According to HSE06 on r2SCAN geometries, an O atom (bonded to 3 In; 3.34 Å from the defect) at interstitial H (charge -1; as a hydroxyl; nearest metals Ga at 2.3 Å, Zn at 2.6 Å, In at 2.8 Å, In at 2.8 Å and Zn at 2.9 Å) in low-density a-InGaZnO4 (ρ = 5.53 g/cm³) (remark: such values missed their lab check; a learned potential made the glass; it may ionize in a larger cell; metals trap two of the electrons, and in HSE06 such forms are almost never as stable as charge +1; includes a lasting rearrangement of the glass) has a ¹⁷O C_Q of 4.15 MHz.